DFT results

| crystal | space group | system | method | remark | shortest Sn–Ge bond length, q = +3 [Å] | Δr(Sn) from the lattice site, q = +3 [Å] | shortest Sn–Ge bond length, q = 0 [Å] | Δr(Sn) from the lattice site, q = 0 [Å] | shortest Sn–Ge bond length, q = -1 [Å] | Δr(Sn) from the lattice site, q = -1 [Å] |
|---|---|---|---|---|---|---|---|---|---|---|
| ordered GeSe₀.₂₅S₀.₇₅ | P1̄ | Sn_S defect, alloy with ordered site occupancy, 2i crystallographic site with 3 adjacent germanium atoms, 2.43 Å away on average | HSE06 | this charge state isn't settled | 2.73 | 1.77 | 2.67 | 0.08 | 2.67 | 0.20 |